First-principles data

* Au2In3Ag (space group R3m, no. 160): PBEsol D(E) averaged from about 0.2 eV below to about 0.2 eV above EF 0.331 states/eV per atom, G_VRH 15.00 GPa, VRH-averaged elastic modulus E 42.43 GPa, second-order elastic constant C11 106.5 GPa, second-order elastic constant C12 73.14 GPa, second-order elastic constant C13 69.81 GPa